Computed values

* diamond cubic Si (Fd-3m), interstitial Mo, charge +1, spin 1/2, about C3v symmetry: PBEsol on HSE06 geometries (remark: sensitive to the k-mesh) total molybdenum spin population 0.12 electrons, total silicon spin population 0.88 electrons